DFT results

Crystal, Symmetry, System, Method, Strain normal to the (0001) plane [%]
wurtzite BeTe, P63mc, -0.75% biaxial strain in the (0001) plane, PBE, 0.237
C2 Ga1 V1, P3m1, -1% (0001) biaxial strain, PBE, 0.819
GaBNP, P-6m2, -1% biaxial strain in the (0001) plane, PBE+D3(BJ), 0.148
In2Ga6Se5S3, P3m1, -1.5% biaxial strain in the (0001) plane, r2SCAN+D3(BJ), 0.768
Cl1 P1 Zr1, P3m1, -0.8% (0001) biaxial strain, PBE+D3(BJ), 0.347
C1 N4 Ta1 W4, P-6m2, +3% (0001) biaxial strain, PBE, -1.775
Hf1 Te6 Ti1 Zr1, P3m1, +1.5% (0001) biaxial strain, PBE+D3(BJ), -0.752
γ-GaSe, R3m, +1.2% (0001) biaxial strain, r2SCAN+D3(BJ), -0.811
InGa2Al2Sb5, R3m, +1% biaxial strain in the (0001) plane, PBE, -0.488
Mo1 S4 Sn1, P-6m2, -0.75% (0001) biaxial strain, PBE+D3(BJ), 0.273
Hf2ZrS5Se, P3m1, +1.5% biaxial strain in the (0001) plane, r2SCAN+D3(BJ), -0.663
Al1 C2 Ta1 Ti2, P63/mmc, -3.6% (0001) biaxial strain, PBEsol, 2.466
In2GaN3, P3m1, -4.5% biaxial strain in the (0001) plane, PBEsol, 2.920
Fe3 Li4 Ni1 O8, R-3m, -1.2% (0001) biaxial strain, PBEsol, 0.824
Ge1 Hf1 Rh1, P-62m, +0.75% (0001) biaxial strain, r²SCAN, -0.895
Mg2ZnO3, P-3m1, +1% biaxial strain in the (0001) plane, LDA, -0.566